Task: estimate the r2SCAN result for tetragonal AgSi$_{3}$Sr (space group No. 107) (-1.2% biaxial strain in the (110) plane).
Answer: volume 19.5 Å³/atom

Task: estimate the PBEsol+D3 result for orthorhombic Ga$_{2}$Se$_{2}$SrTe$_{2}$ (space group No. 66) (remark: doubtful: it includes the strain energy of another functional's geometry).
Answer: formation energy -0.87 eV/atom